crystal & symmetry & functional & largest lasting moment of a d shell in the paramagnet [μB] & largest instantaneous moment of a d shell [μB] \\
\hline
trimanganese silicide (Mn$_3$Si) & Fm$\bar{3}$m, cubic & PBEsol+DMFT & 2.217 & 2.695 \\